## CaCu3O4 (space group Pm-3n)
LDA+U results
turn angle per unit length of the magnetic spiral by the generalized Bloch theorem (GBT): 0 ° per nm

## NaFeGa4O8 (space group P2/m)
LDA+U results
turn angle per unit length of the magnetic spiral by the generalized Bloch theorem (GBT): 443 ° per nm

## ferric fluoride (FeF3) (space group P2_1/m)
LDA+U results
turn angle per unit length of the magnetic spiral by the generalized Bloch theorem (GBT): 184 ° per nm

## FeAlRh2O6 (space group P-6m2)
LDA+U results
turn angle per unit length of the magnetic spiral by the generalized Bloch theorem (GBT): 770 ° per nm

## YMn3O5 (space group R3m)
LDA+U results
turn angle per unit length of the magnetic spiral by the generalized Bloch theorem (GBT): 363 ° per nm

## MnPdGe (space group Pnma)
DFT (LDA) results
turn angle per unit length of the magnetic spiral by the generalized Bloch theorem (GBT): 155 ° per nm

## trinickel tellurate (Ni3TeO6) (space group R3)
LDA+U results
turn angle per unit length of the magnetic spiral by the generalized Bloch theorem (GBT): 0 ° per nm

## Al2VO4 (space group Pmmn)
LDA+U results
turn angle per unit length of the magnetic spiral by the generalized Bloch theorem (GBT): 230 ° per nm

## Cu7GaCr6O14 (space group R-3)
DFT (LDA) results
turn angle per unit length of the magnetic spiral by the generalized Bloch theorem (GBT): 320 ° per nm

## Sc6Mn3Ni7Ga2 (space group C2/m)
DFT (LDA) results
turn angle per unit length of the magnetic spiral by the generalized Bloch theorem (GBT): 0 ° per nm